Calculations on a neutral Cs-site vacancy in CsAuZnSe₂ (C2/m, no. 12) (30-atom cell) with HSE06 (remark: doubtful) yield a net spin moment of the cell of 0.000 μB and a largest spin moment on one atom of 0.000 μB.